RPBE//r²SCAN+rVV10 run on Si(111) terminated with one H per outermost Si atom, etch step (*Si)SiF3 + HF(g) + H2O(g) → *SiH + H2O(g) + SiF4(g) (HF breaking the last Si-Si back bond, with H2O as the proton's relay; once the site has reacted with 2 HF), 1.15 nm² cell (remark: not checked against measurements; a better way to the gas may need less; the product probably lies well above its usual form) finished: total desorption energy of both gaseous products = -0.38 eV